PBEsol on r2SCAN+rVV10 geometries predicts that the 16-formula-unit anatase TiO<sub>2</sub> cell containing 1 substitutional Y_Ti and 1 interstitial Li_i (lowest arrangement found, stress-free, space group P1, the ideal anatase cell's axes a ≤ b) (remark: not checked against measurements) has an average BEC of Y along a of 4.37 e, an avg. Y Born effective charge (BEC, bb component) of 4.39 e, an average dynamical effective charge of yttrium in the c direction of 4.13 e, an average BEC of Ti along a of 6.33 e, an avg. Ti Born effective charge (BEC, bb component) of 6.29 e and an average dynamical effective charge of titanium in the c direction of 5.59 e.